Calculated properties

- LiAsF6 (space group R-3), -3% uniaxial strain along [11-20]: PBE0@PBE computed E_g 8.39 eV
- Co1 Fe1 Ni1 Pd1 (space group Pmmm), +3% biaxial strain parallel to (100): EAM (force field) E_strain 6.721 meV atom⁻¹, half-trace of the in-plane stress tensor (compression negative) 2.406 GPa
- Cd1 Hg1 S1 Se1 (space group R3m), -1.5% biaxial strain parallel to (0001): r²SCAN computed direct gap E_g,dir 0.217 eV
- Ga4Te2SeS (space group P3m1): PBE+D3 (remark: doubtful: it includes the strain energy of another functional's geometry) heat of formation -0.46 eV/atom
- Mg3 O4 Zn1 (space group P4/mmm): PBEsol0 computed E_g 5.17 eV
- Ga1 In3 S4 (space group P3m1): revPBE+D3(BJ) electron effective mass m* 0.17 m_e
- Ge4 Si1 Sn5 (space group Cm), +1% [010] uniaxial strain: GFN1-xTB (tight binding) volume 28.0 Å3/atom
- Heusler MnCo₂Si: GGA-PBEsol N(E) within ~0.2 eV of E_F 0.302 states/eV per atom, average v_F 5.174 10⁵ m/s, spin polarisation near the Fermi level 97.05 %, max. atomic spin moment m_s 2.936 Bohr magnetons, orientationally averaged unscreened plasma frequency 4.670 eV, ρ × λ (directional average) 12.74 10⁻¹⁶ Ω m² [measured: ordered moment = 3.57 μB (Heusler, for Mn)]